crystal	system	functional	remark	In 1s binding energy shift in the initial-state approximation, relative to the In mean in the pristine film [eV]	initial-state In 1s core-level binding energy shift relative to the same atom in the defect-free structure [eV]
InGaZnO₄ with an amorphous structure	In atom (with a share of the trapped electrons; neighbours O at 2.10, 2.18 and 2.29 Å; nearest metal Ga at 2.64 Å; 1.36 Å from the defect) at an O vacancy (charge 0; the missing O was bonded to 1 In, 1 Ga and 1 Zn; nearest metals In at 1.4 Å, Ga at 1.6 Å, Zn at 2.3 Å, Zn at 2.8 Å and Zn at 3.0 Å)	r²SCAN	not checked against measurements; a learned potential made the glass; with the core hole its sign may differ	0.64	0.57